- InGaB2N4 in R3m: GGA-PBEsol (remark: doubtful) mean high-frequency relative permittivity 6.981, isotropically averaged refractive index n(λ → ∞) 2.642
- K2HgBr3Cl in Cm: GGA-PBEsol mean high-frequency relative permittivity 3.582, isotropically averaged refractive index n(λ → ∞) 1.893
- InBi3Sb4O12 in P1: r²SCAN mean high-frequency relative permittivity 4.896, isotropically averaged refractive index n(λ → ∞) 2.213
- GaAlS2Se in Cm: r2SCAN+D3(BJ)-ATM mean high-frequency relative permittivity 5.280, isotropically averaged refractive index n(λ → ∞) 2.298
- Sn2Ta2O7 in C2/m: GGA-PBEsol mean high-frequency relative permittivity 6.449, isotropically averaged refractive index n(λ → ∞) 2.539
- Si2ClF5 in I4mm: GGA-PBEsol mean high-frequency relative permittivity 2.128, isotropically averaged refractive index n(λ → ∞) 1.459, extraordinary minus ordinary refractive index -0.021
- TlScF6 in R-3: r²SCAN mean high-frequency relative permittivity 2.445, isotropically averaged refractive index n(λ → ∞) 1.564, extraordinary minus ordinary refractive index 0.030
- double perovskite Ba2ScTaO6 in Fm-3m: r²SCAN mean high-frequency relative permittivity 4.552, isotropically averaged refractive index n(λ → ∞) 2.134, extraordinary minus ordinary refractive index 0.000